Computed values

corundum vanadium(III) oxide (0001), film thickness 9.5 Å | DFT (PBEsol) (remark: doubtful) | maximum local spin moment: 1.161 μB